{"compound": "AuRuF7", "space_group": "C2/c, monoclinic", "method": "r²SCAN+rVV10", "V/N [Å³ per atom]": 15}